Crystal, Symmetry, Case, Functional, Volume per atom [Å³/atom]
CuZr, Pm-3m, +1% uniaxial strain along [110], PET-OMat-S (machine-learned potential), 17.4